tetragonal Cd1 Pt5 (space group P4/mmm, no. 123) by HSE06 hybrid DFT -> average volume per atom 16 Å³ per atom
monoclinic Al1 As1 Ga3 Sb3 (space group Cm, no. 8) by r2SCAN meta-GGA -> average volume per atom 27 Å³ per atom